Computed values

Compound & Space group & System & Method & Remark & Result \\
\hline
HfNbO4 & I41md & - & Boltzmann equation in the hybrid HSE06 & - & share of the lattice thermal conductivity that is tunnelling between modes at 300 K by the Boltzmann equation in HSE06 5.12 %; mean width of the phonons, as a share of their frequency, at 300 K by the Boltzmann equation in HSE06 1.94 % \\
V4W3Al & Im-3m & - & r²SCAN & - & bulk modulus 236 GPa \\
LaAuO3 & P21/c & - & r²SCAN & - & calculated band gap 2.28 eV \\
BiRuO5 & P1 & - & r²SCAN+rVV10 & - & largest atomic moment 0.43 μB; magnetisation 0.00 T; lead of parallel spins over the best other order -4 meV per magnetic atom \\
Na2Sb4O11 & R-3c & - & HSE & - & calculated least direct gap 2.94 eV; density 5.91 g/cm³; energy above competing phases 27 meV/atom \\
LaGaTe2 & R-3m & temperature: 900, bands: hse06, carriers: electrons, doping: 19 & strained cells' levels (r²SCAN, without spin-orbit coupling) & - & electrons' deformation potential 3.0 eV \\
Hf3C2N & Immm & - & r²SCAN, for the best-conducting or the mean polarisation & above a zero of ε1 at 1.81 eV that is too damped to count & energy of the lowest plasmon for the best-conducting or the mean polarisation 22.04 eV \\
In4AsSe3 & I4/mmm & - & r²SCAN+rVV10 & - & net moment 0.00 μB per atom \\